BiOF (P63mc) was studied in optPBE-vdW, where its formation energy equals -1.89 eV per atom.